- Pb4SSeTe2 (Imma), +3% shear strain between [010] and [001]: GFN1-xTB (tight binding) E_strained − E_unstrained 1.274 meV atom⁻¹, shearing stress (τ) 0.503 GPa
- Al2In2PAs3 (#35), -1.5% biaxial strain in the (001) plane: GGA-PBEsol E_strained − E_unstrained 3.458 meV atom⁻¹, average in-plane stress (tensile positive) -1.471 GPa
- BaSbAs (P21/m), +1% uniaxial strain along [001], other dimensions held: GGA-PBEsol E_strained − E_unstrained 0.567 meV atom⁻¹, uniaxial tensile stress (negative in compression) 0.617 GPa
- Mn5Si3 (P63/mcm), -0.5% biaxial strain in the (0001) plane: PET-MAD-S 1.6 (machine-learned potential) E_strained − E_unstrained 0.912 meV atom⁻¹, average in-plane stress (tensile positive) -2.710 GPa